1. polar orthorhombic (Pca21) ZrO<sub>2</sub> with Ge on 6.25% of the cation sites, (001) epitaxial film, biaxial strain of -2%, alloy modelled by one Zr<sub>30</sub>Ge<sub>2</sub>O<sub>64</sub> SQS, spatially uniform switching where the spacer layers turn polar and the polar layers turn into spacers: r2SCAN+rVV10 volume per cation site (at the transition state) 32.90 Å³, calculated band gap (at the transition state) 4.4 eV
2. polar orthorhombic (Pca21) ZrO<sub>2</sub> with Ce on 6.25% of the cation sites, (001) film, in-plane biaxial strain -3%, a single quasi-random Zr<sub>30</sub>Ce<sub>2</sub>O<sub>64</sub> configuration: r2SCAN+rVV10 volume per cation site 33.05 Å³, mean polar displacement of the anions from their fluorite sites 0.302 Å, mean in-plane stress (positive if tensile) -14.6 GPa
3. polar orthorhombic (Pca21) HfO2 with Y on 6.25% of the cation sites, Si on 3.12% of the cation sites and compensating vacancies on 1.56% of the O sites, stress-free, one quasi-random Hf29Y2SiO63 cell: r2SCAN+rVV10 volume per cation site 33.43 Å³, mean polar displacement of the anions from their fluorite sites 0.253 Å
4. cubic rocksalt (B1) Al<sub>0.75</sub>Sc<sub>0.25</sub>N with calcium and zirconium substituting 4.17% and 4.17% of the cations, respectively, zero pressure, one Al<sub>32</sub>Sc<sub>12</sub>Zr<sub>2</sub>Ca<sub>2</sub>N<sub>48</sub> SQS: r2SCAN+rVV10 volume per cation site 19.00 Å³
5. Lu-doped wurtzite AlN with Lu on 8.33% of cation sites, (0001) film, in-plane biaxial strain 0%, a single quasi-random Al<sub>44</sub>Lu<sub>4</sub>N<sub>48</sub> configuration, best (lowest) unconstrained path found for reversing P in 48 f.u.: r2SCAN+rVV10 volume per cation site (at the transition state) 21.85 Å³, c/a ratio (at the transition state) 1.605, calculated band gap (at the transition state) 4.0 eV
6. monoclinic (P21/c) Hf0.5Zr0.5O2 with Ga on 6.25% of the cation sites and compensating vacancies on 1.56% of the O sites, clamped to the polar phase's (001) plane at 0% biaxial strain, in its own lowest orientation, one quasi-random Hf15Zr15Ga2O63 cell: r2SCAN+rVV10 volume per cation site 34.29 Å³, mean in-plane stress (positive if tensile) -0.2 GPa
7. polar orthorhombic (Pca21) ZrO<sub>2</sub> with Y on 12.5% of the cation sites and compensating vacancies on 3.12% of the O sites, zero pressure, one Zr<sub>28</sub>Y<sub>4</sub>O<sub>62</sub> SQS: r2SCAN+rVV10 (remark: a more distorted form of the stress-free polar phase is lower) volume per cation site 34.72 Å³, mean polar displacement of the anions from their fluorite sites 0.242 Å
8. Gd,F-codoped polar orthorhombic Hf<sub>0.5</sub>Zr<sub>0.5</sub>O<sub>2</sub> (Pca2₁) with Gd on 3.12% of cation sites and F on 1.56% of anion sites, zero external stress, single Zr<sub>16</sub>Hf<sub>15</sub>GdO<sub>63</sub>F SQS cell, concerted ferroelectric switching via tetragonal geometry: r2SCAN+rVV10 (remark: 4f levels left out) volume per cation site (at the transition state) 33.81 Å³, calculated band gap (at the transition state) 4.8 eV